DFT results

- α-quartz SiO2 (P3221), P_Si-C_O pair, charge +1, spin 1, about C1 symmetry, nucleus: O with 1 P at 1.53 Å and 1 Si at 1.66 Å, 2.64 Å from the atom with the most spin: HSE ¹⁷O isotropic hyperfine coupling constant -8.37 MHz, b(¹⁷O) in A∥ = a + 2b -2.53 MHz, nuclear quadrupole coupling constant of ¹⁷O -7.07 MHz, EFG asymmetry parameter η 0.19, integrated spin magnetization in the atom's Voronoi volume 0.036 electrons, N_s↑ − N_s↓ in the atom's PAW sphere 0.002 electrons
- monoclinic HfO2 (P21/c), vacancy of Hf, charge -3, spin 1/2, about C1 symmetry, nucleus: O with 4 Hf at 2.17 to 2.29 Å and 1 O at 2.20 Å, 2.2 Å from the atom with the most spin: DD-PBE0 on HSE06 geometries (remark: this charge is never the stable one) ¹⁷O isotropic hyperfine coupling constant -57.2 MHz, b(¹⁷O) in A∥ = a + 2b -33.6 MHz, nuclear quadrupole coupling constant of ¹⁷O -2.97 MHz, integrated spin magnetization in the atom's Voronoi volume 0.199 electrons